DFT results

Q: What does r²SCAN give for cubic Ba₁₂Zn₆Al (#204)?
A: The theoretical E_gap is 0.0 eV.